Simulation summary

1. amorphous Ta2O5 with 4.7 OH per nm², reaction O-H* + Ta(NMe2)5 → O-Ta(NMe2)4* + HNMe2 (first ligand exchange), 1.27 nm² cell: ωB97M-V//r²SCAN+rVV10 (remark: not checked against measurements; one patch of a glass that a learned potential made) E_ads of the unreacted molecule (negative = bound) -1.30 eV, overall reaction energy, from separated reactants to separated products -1.81 eV, reaction energy at the most stable site found, from separated reactants to separated products -2.06 eV, reaction energy to the adsorbed product state, referenced to the separated reactants, before desorption -2.86 eV, energy cost of desorbing the gaseous product from the surface 1.05 eV
2. a-HfO2 with an OH site density of 6.7 sites/nm², reaction O-H* + HfCp2Cl2 → O-Hf(C5H5)Cl2* + CpH (HfCp2Cl2 = dichlorobis(cyclopentadienyl)hafnium) at a full inhibitor layer of acetylacetone (enol) (bound by Hacac + OH* → C5H7O2* + H2O; 3.3 per nm²), less one molecule per cell,, surface cell area 1.19 nm², p = 10 Pa: transition-state theory on optB88-vdW//r²SCAN+rVV10 (remark: not checked against measurements; from a constrained structure, not a true saddle; one patch of a glass that a learned potential made; with estimated vibrations) log10(r_net / s⁻¹) per site at 150 °C, competing reactions neglected -22.6, log10(r_net / s⁻¹) per site at 250 °C, competing reactions neglected -18.7, log10(r_net / s⁻¹) per site at 350 °C, competing reactions neglected -16.0
3. Hf adatom defect on a suspended 1T-PtSe2 monolayer: r²SCAN+rVV10 charge state with the lowest formation energy at midgap EF 0.00 e
4. gas-phase dissociative electron attachment e⁻ + In(C5Me5)Me2 → In(C5Me5)Me + CH3⁻: r²SCAN-D4//ωB97X-D3(BJ) (remark: not checked against measurements) 0 K thermochemical limit for the reaction 2.27 eV
5. Ca,W-codoped polar orthorhombic ZrO2 (Pca2₁) with 6.25% Ca and 6.25% W on the cation sites, unstressed, disorder represented by a single Zr28Ca2W2O64 quasirandom cell: DFT (LDA) (remark: not checked against measurements) Hill bulk modulus, BH 211 GPa, shear modulus (Voigt–Reuss–Hill average) 102 GPa
6. hydroxylated (-111) surface of monoclinic ZrO2, with 4.5 bridging OH groups per nm², trimethoxy(propyl)silane adsorbed, surface cell area 1.33 nm², p = 10 Pa: transition-state theory on rev-vdW-DF2//r²SCAN+rVV10 (remark: not checked against measurements; includes a rearrangement of the surface) log10 of the equilibrium fractional coverage of the molecular (non-dissociated) precursor state at 250 °C, ignoring its reactions -2.6
7. amorphous InZnO_x (In/Zn = 1/2), O atom (bonded to 2 In and 2 Zn; 2.65 Å from the defect) at interstitial H (charge -1; as H on metal; nearest metals Zn at 1.5 Å, In at 2.2 Å, Zn at 2.5 Å, In at 2.6 Å and Zn at 2.8 Å): HSE06 on r²SCAN geometries (remark: such values missed their lab check; a learned potential made the glass; usually not the lowest form at this charge; includes a lasting rearrangement of the glass) NQCC C_Q for ¹⁷O -3.91 MHz
8. Zr(NMe2)4 adsorbed on a free sheet of graphene, molecularly adsorbed at 0.77 per nm²: rev-vdW-DF2//r²SCAN+rVV10 (remark: not checked against measurements) adsorption energy, defined as E(adsorbate/surface) − E(surface) − E(free adsorbate) -0.64 eV